Calculated properties

Br1 Cl1 O2 Sc2, Se_Br defect in a sheet, 1 in 4
functional: PBEsol
remark: doubtful
ionisation energy: 6.80 eV

Ag2 Al2 Cu1(11-20) (R3m, No. 160), 8.6 Å film
functional: r2SCAN+rVV10
electron work function: 4.19 eV

F1 Ge1 Sr1 (R-3m, No. 166)
functional: PET-MAD-S 1.6 (machine-learned potential)
K_0: 60 GPa

Cs3 K2 Rb1 Sb2 (P3m1, No. 156), Ca_K defect (site 1 of 2), 1 in 8
functional: HSE06
remark: doubtful
M_tot per cell: 1 Bohr magnetons

Sr2OsH6 (Fm-3m), Mg substituting for Sr, 1 in 8
functional: r²SCAN
unit cell dimension a: 7.513 Å
average nearest-neighbor distance at the 12-coordinate dopant site: 2.596 Å
change in cell volume per atom: -4.022 %

Cu3N (Pm-3m)
functional: BEEF-vdW
calculated maximum gap around the Fermi energy: 0.316 eV
calculated energy separation between the highest filled and lowest empty states: 0.316 eV
experiment: optical gap 1.92 eV (anti-ReO3, UV-vis absorption)

Cd3 Mg1 Te4 (Pm, No. 6), substitutional vanadium impurity at the Cd site (site 3 of 3), 1 in 12
functional: TM
remark: doubtful
calculated maximum gap around the Fermi energy: 0.397 eV

Al2 C3 N1 O2 Ti8 (Cm, No. 8)
functional: HSEsol
remark: doubtful: it includes the strain energy of another functional's geometry
ΔE_mix vs. P-6m2 Ti4AlC2O and P-6m2 Ti4AlN2O: -18.71 meV per atom